{"formula": "diffusion of Cu along the (10-11)[1-210] symmetric tilt GB in hcp Ru", "xc": "PBEsol", "remark": "the same calculation in r2SCAN missed its lab check", "migration barrier of the pair of substitutional Cu and a vacancy on Ru sites (along [1-210]) [eV]": 1.96, "migration barrier of the pair of substitutional Cu and a vacancy on Ru sites (along [10-1-2]) [eV]": 2.62}